DFT results

1. gas-phase silylation Pt(acac)2 + SiH4 → Pt(SiH3)(acac) + Hacac, Hacac: acetylacetone (enol), acac: acetylacetonate: transition-state theory with Eckart tunneling on ωB97M-V//ωB97X-D3(BJ) (remark: not checked against measurements; a far lower saddle may exist) base-10 logarithm of the limiting high-pressure rate constant k$_{∞}$ in cm³ molecule⁻¹ s⁻¹ at 100 °C -27.6, base-10 logarithm of the limiting high-pressure rate constant k$_{∞}$ in cm³ molecule⁻¹ s⁻¹ at 200 °C -24.3, base-10 logarithm of the limiting high-pressure rate constant k$_{∞}$ in cm³ molecule⁻¹ s⁻¹ at 300 °C -22.1, base-10 logarithm of the limiting high-pressure rate constant k$_{∞}$ in cm³ molecule⁻¹ s⁻¹ at 400 °C -20.5
2. vapor-phase ligand metathesis of AlF$_{3}$ with SiH$_{2}$Cl$_{2}$ giving AlClF$_{2}$ and SiH$_{2}$ClF: transition-state theory with Eckart tunneling on r²SCAN-D4//ωB97X-D3(BJ) (remark: not checked against measurements; overstated, as the saddle lies below the reactants) base-10 logarithm of the limiting high-pressure rate constant k$_{∞}$ in cm³ molecule⁻¹ s⁻¹ at 100 °C -11.6, base-10 logarithm of the limiting high-pressure rate constant k$_{∞}$ in cm³ molecule⁻¹ s⁻¹ at 200 °C -12.2, base-10 logarithm of the limiting high-pressure rate constant k$_{∞}$ in cm³ molecule⁻¹ s⁻¹ at 300 °C -12.5, base-10 logarithm of the limiting high-pressure rate constant k$_{∞}$ in cm³ molecule⁻¹ s⁻¹ at 400 °C -12.7
3. protolytic elimination of HF from RhF$_{6}$ + HI to form RhF$_{5}$I in the gas phase: transition-state theory with Eckart tunneling on r²SCAN-D4//ωB97X-D3(BJ) (remark: the same calculation in ωB97M-V missed its lab check on rates; in ωB97M-V at 300 °C it's limited by collisions, so only an upper bound; needs a change of spin, so may be far slower; overstated, as the saddle lies below the reactants; a path in another spin may be far faster) log₁₀ of the high-pressure limiting rate coefficient in cm³ molecule⁻¹ s⁻¹ for the quartet channel at 100 °C -9.6, log₁₀ of the high-pressure limiting rate coefficient in cm³ molecule⁻¹ s⁻¹ for the quartet channel at 200 °C -9.6, log₁₀ of the high-pressure limiting rate coefficient in cm³ molecule⁻¹ s⁻¹ for the quartet channel at 300 °C -9.5, log₁₀ of the high-pressure limiting rate coefficient in cm³ molecule⁻¹ s⁻¹ for the quartet channel at 400 °C -9.5
4. InCl$_{3}$ + CH$_{3}$ → InCl$_{2}$ + CH$_{3}$Cl (abstraction, gas phase): transition-state theory with Eckart tunneling on ωB97M-V//ωB97X-D3(BJ) base-10 logarithm of the limiting high-pressure rate constant k$_{∞}$ in cm³ molecule⁻¹ s⁻¹ at 100 °C -20.2, base-10 logarithm of the limiting high-pressure rate constant k$_{∞}$ in cm³ molecule⁻¹ s⁻¹ at 200 °C -18.4, base-10 logarithm of the limiting high-pressure rate constant k$_{∞}$ in cm³ molecule⁻¹ s⁻¹ at 300 °C -17.2, base-10 logarithm of the limiting high-pressure rate constant k$_{∞}$ in cm³ molecule⁻¹ s⁻¹ at 400 °C -16.3